r²SCAN+rVV10//rev-vdW-DF2 run on N₂H₄(a) → NH₂NH(a) + H(a) on the Ru(0001) surface with a preadsorbed oxygen density of 5.9 atoms/nm², surface cell area 1.02 nm² (remark: the same calculation in rev-vdW-DF2 missed its lab check on clean surfaces' barriers) finished: intrinsic activation energy of the surface step, from the adsorbed reactant = 1.14 eV, reverse activation energy relative to the separately adsorbed products = 1.48 eV, transition-state energy relative to that on the clean surface, both referenced to the gas phase = 0.14 eV